CsScS₂ (No. 166), Ti_Sc defect, 1/7 substitution; DSH; calculated HOMO-LUMO gap 3.299 eV; total spin magnetic moment of the cell 1 μ_B; largest local spin magnetic moment μ_spin 0.920 μ_B
FeSeO4 (Pmn21), N substituting for O (site 1 of 3), 12.5% N; r²SCAN (remark: not the ground state); total spin magnetic moment of the cell 9 μ_B; largest local spin magnetic moment μ_spin 3.797 μ_B
TaW₂Mo₂Si₁₀ (No. 139); r²SCAN; formation enthalpy -0.39 eV per atom
InGaAs2 (R3), neutral As vacancy (site 1 of 4), 32-atom cell; HSE03 (remark: doubtful); total spin magnetic moment of the cell 0.250 μ_B; largest local spin magnetic moment μ_spin 0.019 μ_B
LuAlH₄F₂ (No. 139); SevenNet-0 (machine-learned potential); maximum phonon frequency at Γ (simulation cell) 2125 cm-1
Fe₂PtNi (No. 119), (100) surface plane, 5.5 Å thick layer; HSEsol; density of states N(E) averaged over approximately E_F ± 0.2 eV 0.230 states/eV per atom; spin polarization P close to the Fermi level 0.92 %; largest local spin magnetic moment μ_spin 3.427 μ_B
Nb₄Mo₃Cr (No. 123); HSE12; calculated bandgap energy 0.00 eV
CrPd₉Au₂ (No. 123), In_Au defect, 1/4 substitution; GGA-PBEsol (remark: not the ground state); spin polarization P close to the Fermi level 19.85 %; largest local spin magnetic moment μ_spin 2.691 μ_B
SrCu₃Ge₂ (No. 12); GGA-PBEsol; bulk modulus K 80 GPa
Ti₂MoAl₃ (No. 65), (100) surface plane, 4.1 Å thick layer; r2SCAN+SOC (remark: doubtful: it includes the strain energy of another functional's geometry); γ_surf 1.75 J/m²
SrBiO2Cl (P21/m), (010) surface, 4.2 Å film; LDA; VBM depth below vacuum 6.18 eV
Ba₂Ag (No. 157), V_Ba× defect (4-fold site), supercell of 27 atoms; HSEsol; density of states N(E) averaged over approximately E_F ± 0.4 eV 0.913 states/eV per atom